First-principles data

Q: What does r²SCAN give for ordered Hg0.5Zn0.5S (space group P3m1)?
A: The computed lowest direct bandgap is 0.82 eV and the computed electronic band gap E_g with SOC included is 0.80 eV.